First-principles data

With PBEsol on HSE06 geometries, we obtain for an interstitial Ge atom in diamond cubic Si (Fd3̄m) (charge +1, spin 1/2, about C3v symmetry, nucleus: Si with 4 Si at 2.35 to 2.38 Å, 5.09 Å from the atom with the most spin) (remark: this charge is never the stable one; probably depends on the cell's size; rough, as it's sensitive to the k-mesh; the isotropic part lacks core polarization) a ²⁹Si isotropic hyperfine coupling constant of -10.9 MHz and a b(²⁹Si) (A∥ = a + 2b) of -2.33 MHz.